{"compound": "InGaZnO4", "space_group": "P2/m", "system": "Al on Zn's site next to interstitial O, Ga and Zn ordered in rows, charge +1, on the O site with 2 Ga at 1.89 to 1.90 Å and 2 Zn at 1.99 to 2.34 Å, atom: O with 1 O at 1.46 Å, 1 Ga at 1.87 Å and 1 Al at 1.91 Å, part of the defect", "method": "r²SCAN ΔSCF", "remark": "such values missed their lab check", "O 1s core-level binding energy shift relative to the average over O sites in the perfect crystal [eV]": 2.84, "O 1s initial-state CLS vs. site-averaged O in the defect-free host [eV]": 2.35, "final-state contribution to the O 1s core-level shift relative to the average over O sites in the perfect crystal [eV]": 0.49}